Computed values

| crystal | symmetry | case | theory | result |
|---|---|---|---|---|
| ruthenium (Ru) | P6₃/mmc, #194 | substitutional Be on the Ru site at the maximum of the generalized stacking fault energy (GSFE) curve for 1/3[1-100] slip on the (0001) plane | r²SCAN | Bader charge on Be at the site closest to the fault plane 1.37 e; nearest-neighbor distance of Be on the site nearest the fault plane 2.589 Å; Bader charge on Be in the bulk-like region far from the fault 1.42 e; nearest-neighbor distance of Be far from the fault 2.625 Å; relaxation volume at a bulk-like site far from the fault plane -3.0 Å^3 |
| wurtzite beryllium oxide | - | Hᵢ defect, charge +1, atom: Be with 4 O at 1.59 to 1.72 Å and 3 Be at 2.16 Å, 1.8 Å from the defect | r²SCAN | net Bader charge on Be in the ground state 1.71 e; Bader charge difference Δq of Be (defective minus pristine crystal) -0.01 e |
| zinc telluride (ZnTe) | F-43m, #216 | Zn-site Be at the (111) ISF, in the q = 0 charge state | r²SCAN | Bader charge on Be at the site closest to the fault plane 1.56 e; nearest-neighbor distance of Be on the site nearest the fault plane 2.498 Å; Bader charge on Be in the bulk-like region far from the fault 1.56 e; nearest-neighbor distance of Be far from the fault 2.497 Å; relaxation volume at a bulk-like site far from the fault plane -12.8 Å^3 |
| tungsten (W) | Im-3m, #229 | substitutional Be on the W site at the maximum of the generalized stacking fault energy (GSFE) curve for 1/2[11-1] slip on the (112) plane | r²SCAN | Bader charge on Be at the site closest to the fault plane 1.19 e; nearest-neighbor distance of Be on the site nearest the fault plane 2.53 Å; Bader charge on Be in the bulk-like region far from the fault 1.03 e; nearest-neighbor distance of Be far from the fault 2.734 Å; relaxation volume at a bulk-like site far from the fault plane -4.5 Å^3 |